{"compound": "protonolysis reaction TiBr3F(g) + HF(g) → TiBr2F2(g) + HBr(g)", "method": "PW6B95-D3(BJ)//ωB97X-D3(BJ)", "remark": "the same calculation in ωB97M-V missed its lab check on activation energies", "activation enthalpy at 298 K (from separated reactants, singlet path) [kJ/mol]": 31.5}
{"compound": "oxidative addition reaction CoH(PF3)3 + CH3CH2I → CoH(C2H5)I(PF3)3 in the gas phase", "method": "PBE0-D3(BJ)//ωB97X-D3(BJ)", "remark": "the same calculation in ωB97M-V missed its lab check on activation energies; backside and radical paths weren't searched", "activation enthalpy at 298 K (from separated reactants, singlet path) [kJ/mol]": 33.3}
{"compound": "protonolysis reaction SiF2(NH2)2(g) + NH3(g) → SiF(NH2)3(g) + HF(g)", "method": "CCSD(T)//ωB97X-D3(BJ)", "remark": "the same calculation in ωB97M-V missed its lab check on activation energies; the saddle lies below the separated products", "activation enthalpy at 298 K (from separated reactants, singlet path) [kJ/mol]": 89.5}
{"compound": "the gas-phase ligand exchange GeH3Cl + SiH4 → GeH4 + SiH3Cl", "method": "ωB97M-V//ωB97X-D3(BJ)", "remark": "not checked against measurements", "activation enthalpy at 298 K (from separated reactants, singlet path) [kJ/mol]": 181.6}